Q: What does PET-OMAD-S (machine-learned potential) give for Cu₄Zr₂TeS₅ [#8] (remark: doubtful: the cell and its end members may not have kept one structure)?
A: The mixing enthalpy with respect to C2/m Cu₂ZrTe₃ and C2/m Cu₂ZrS₃ is 10.13 meV per atom.